Simulation summary

* the reactant complex of the gas-phase ligand exchange PtF6 + BCl3 → PtClF5 + BCl2F, triplet: ωB97X-D3(BJ) entropy difference ΔS vs. free reactants (298 K, 1 bar) -129.4 J/(mol K), net Hirshfeld charge on the first reactant moiety -0.32 e, spin density summed over the first reactant's atoms 1.00
* the product complex of the gas-phase ligand exchange InF3 + SiH(CH3)3 → InHF2 + SiF(CH3)3, singlet: ωB97X-D3(BJ) entropy difference ΔS vs. free reactants (298 K, 1 bar) -144.2 J/(mol K), net Hirshfeld charge on the first reactant moiety -0.22 e